| compound | symmetry | method | calculated band-gap energy [eV] |
|---|---|---|---|
| Ba₄TiGe₃O₁₂ | P1 | HSE06 | 5.57 |
| Pd₂IBr₃ | Cc | HSE06+D3 | 1.83 |
| K₂Li₂TiS₄ | Ibam | HSEsol | 3.42 |
| CsSbO₂ | C2/c | r2SCAN | 2.76 |